Computed values

| compound | system | method | remark | calculated ΔEg on doping (host-like band edges) [eV] |
|---|---|---|---|---|
| anatase TiO2 (I41/amd) with Sn on 3.12% of the Ti sites (9.1×10²⁰ cm⁻³) | periodic array of neutral dopants, at the undoped r2SCAN lattice, no spin-orbit coupling | r2SCAN | the same calculation in HSE06 missed its lab check | 0.052 |
| sodium-doped CdTe (F-43m) with a dopant concentration of 9.0×10²⁰ atoms/cm³ (6.25% of the cadmium replaced) | neutral dopant repeated periodically, cell clamped at the dopant-free r2SCAN+rVV10 lattice, SO coupling ignored | HSE06 on r²SCAN geometries | this method missed its lab check | 0.113 |
| tellurium-doped InSb (F-43m) with a dopant concentration of 4.5×10²⁰ atoms/cm³ (3.12% of the antimony replaced) | neutral dopant repeated periodically, cell clamped at the dopant-free r2SCAN+rVV10 lattice, SO coupling ignored | TASK on r²SCAN geometries | the same calculation in HSE06 missed its lab check | -0.004 |
| ZnSe (F-43m) at 6.25% As occupancy of the Se site (1.4×10²¹ As atoms per cm³) | periodic neutral impurities, r2SCAN lattice of the undoped host, spin-orbit coupling neglected | LAK on r²SCAN geometries | the same calculation in HSE06 missed its lab check | -0.162 |
| MgZnO2, Pmc2₁ phase, with 12.5% of Mg replaced by Nb (2.6 × 10^21 cm^-3) | ordered alloy, neutral dopants in a periodic supercell, undoped r2SCAN lattice parameters, without SOC | TASK on r²SCAN geometries | the same calculation in HSE06 missed its lab check | -0.124 |
| bismuth-doped InSb (F-43m) with a dopant concentration of 9.0×10²⁰ atoms/cm³ (6.25% of the antimony replaced) | neutral dopant repeated periodically, cell clamped at the dopant-free r2SCAN+rVV10 lattice, SO coupling ignored | r2SCAN | the same calculation in HSE06 missed its lab check | -0.079 |
| GaP (F-43m) at 6.25% Sn occupancy of the Ga site (1.5×10²¹ Sn atoms per cm³) | periodic neutral impurities, r2SCAN lattice of the undoped host, spin-orbit coupling neglected | LAK on r²SCAN geometries | the same calculation in HSE06 missed its lab check | -0.063 |
| Zn2SnO4 (P4122), with 12.5% of Sn replaced by Ta (1.5 × 10^21 cm^-3) | periodic neutral impurities, r2SCAN lattice of the undoped host, spin-orbit coupling neglected | r2SCAN | the same calculation in HSE06 missed its lab check | 0.154 |
| BP (F-43m) with Ge on 6.25% of the B sites (2.7×10²¹ cm⁻³) | periodic array of neutral dopants, at the undoped r2SCAN lattice, no spin-orbit coupling | HSE06 on r²SCAN geometries | this method missed its lab check | -0.249 |
| 2H-WSe2 (P63/mmc) substitutionally doped with chlorine to 3.2×10²⁰ cm⁻³ (1% of the selenium sites) | layered bulk crystal, periodic neutral dopants, pristine r2SCAN+rVV10 cell, no SOC | TASK on r²SCAN+rVV10 geometries | the same calculation in HSE06 missed its lab check | -0.030 |
| cubic BN (F-43m) with a 3.12% C fraction on the B sublattice (2.7×10²¹ cm⁻³) | without spin-orbit coupling, r2SCAN cell size and shape kept as before doping, periodically spaced neutral dopants, local point group 3m | r2SCAN | not checked against measurements; other states lie between the host-like edges | -0.034 |
| crystalline GaAlAs2 (P-4m2) with 3.4×10²⁰ cm⁻³ of Te impurities at 1.56% As-site occupancy | ordered alloy, neutral dopants in a periodic supercell, undoped r2SCAN lattice parameters, without SOC | TASK on r²SCAN geometries | the same calculation in HSE06 missed its lab check | -0.006 |